DFT results

According to HSE, CdAlON (space group Pca21) has a theoretical band gap of 2.43 eV.
At the r²SCAN level, monoclinic RbNbOI4 (space group C2) shows a formation energy of -1.35 eV/atom.
At the r2SCAN+rVV10 level, monoclinic Pr5UN6 (space group C2/m) shows a volume of 16.8 Å³/atom.
According to r2SCAN+rVV10, CoAl5 (space group I4/mcm) has a density of 3.52 g/cm³, an energy above competing phases of 32 meV/atom, a cohesive energy of 4.17 eV/atom and a states at Fermi level of 0.25 per eV per atom.
At the r2SCAN+rVV10 level, tetragonal Y2Ni4GaGe3 (space group P-4m2) shows a bulk modulus of 138 GPa.
At the HSE06+D3 level, tetragonal AgCuHgSnSe4 (space group I-4) shows a theoretical least direct gap of 0.43 eV, a theoretical band gap with spin-orbit coupling of 0.34 eV, a density of 6.61 g/cm³ and an energy above competing phases of 18 meV/atom.
According to r²SCAN, He_i in orthorhombic Sc3MnC4 (space group Immm) (remark: in a cell of 32 atoms) has a binding energy of one added He atom of -2.09 eV and a volume that one added He atom takes up of 3.9 Å³.
According to r²SCAN, the (10-10) surface plane of hexagonal Zr5CuSb3 (space group P6_3/mcm) has a surface energy of 1.24 J/m2.
According to r²SCAN, the (010) surface of Ti3VMo (space group C2/m) has a work function of 4.33 eV.
At the r²SCAN level, triclinic Lu8MnGe3O20 (space group P1) shows a bulk modulus of 97 GPa.
At the DD-r2SCANH with spin-orbit coupling level, chalcopyrite CdGeP2 (space group I-42d) shows an excess of the least direct gap over the band gap by DD-r2SCANH of 0.00 eV.
According to HSE, rhombohedral Zn2Ga2O5 (space group R3m) has a theoretical band gap of 3.01 eV.
According to r²SCAN, monoclinic Lu31AlO32(O2)16 (space group Cm) has a volume of 12.0 Å³/atom.
At the r²SCAN level, ScNi12B6 (space group Cmc21) shows a bulk modulus of 203 GPa.
According to r²SCAN, monoclinic Er2Pd5Au5 (space group C2/m) (remark: 4f moments left out) has a net magnetic moment of 0.00 μB/atom.
According to r²SCAN, a neutral O vacancy in wolframite InTaO4 (space group P2/c) (O-rich) has a formation energy of 5.11 eV.
According to a hydrogen-like model (on r2SCAN+rVV10's band mass), Cl_Se in B3 MgSe (remark: a hydrogen-like estimate) has a defect's donor level, below the conduction-band bottom of 0.07 eV and a defect's deepest level, from the nearer band edge of 0.07 eV.
According to r²SCAN, triclinic KNF5 (space group P-1) has a volume of 17.3 Å³/atom.
According to r²SCAN, the (102) surface of Sr3CaHf4O12 (space group P4/mmm) has a surface energy of 1.37 J/m2.
According to r²SCAN, the (102) surface plane of tetragonal Nd5Ni2Bi (space group I4/mcm) has a work function of 3.11 eV.
According to r²SCAN, BaCaO2 (space group I41/amd) has a volume of 17.6 Å³/atom.
At the HSE level, monoclinic Ca2Mn3O8 (space group C2/m) shows a net magnetic moment of 0.00 μB/atom.
According to HSE, tetragonal Cd4BeSe5 (space group I-4) has a theoretical band gap of 1.92 eV.
At the HSE level, perovskite YRuO3 shows a net magnetic moment of 0.00 μB/atom.
At the r2SCANh level, rhombohedral Sc3IrO6 (space group R-3) shows a theoretical band gap of 3.48 eV.
According to r2SCAN+rVV10, monoclinic Nb3Mo7 (space group C2/m) has a volume of 16.1 Å³/atom.
According to r²SCAN, hexagonal PrPd2In (space group P6_3/mmc) has a formation energy of -0.83 eV/atom.
At the r2SCAN+U level, the (110) surface plane of orthorhombic NiAl2O4 (space group Imma) shows a surface energy of 1.48 J/m2.
At the r²SCAN level, the (10-14) surface plane of trigonal LiY3Zn2 (space group P-3m1) shows a surface energy of 1.08 J/m2.
At the an optimally tuned hybrid (PBE-based) level, NaLuTe2 (space group R-3m) shows a tuned share of exact exchange at short range of 37.3 % and a spread of the Wannier function that it's tuned on of 3.09 Å².
According to r²SCAN, orthorhombic HfSb2 (space group Pnnm) has a bulk modulus of 89 GPa.
At the r²SCAN level, 6H-BaTcO3 (space group P6_3/mmc) shows a formation energy of -2.42 eV/atom.